Computed values

crystal  symmetry  method  remark  ω_max(Γ) [cm⁻¹]
Zn2GeSiN4  No. 121  r²SCAN  without LO-TO splitting  788